rev-vdW-DF2 gives the band of the bend of OH bonded to Si (mixed with the motion of the slab's own bonds; the 3rd highest in wavenumber of 3 such; one mode per cell) at the reacting site before the step O-H* + SiMe3(OEt) → O-SiMe2(OEt)* + CH4 on amorphous SiO2 surface model (OH coverage = 4.1 nm⁻²) (1.5 nm² cell) (remark: not checked against measurements; one small patch, and a learned potential made the glass; less sure, as it couples to atoms that were held) an infrared intensity (per cell, field normal to the surface) of 15 km/mol.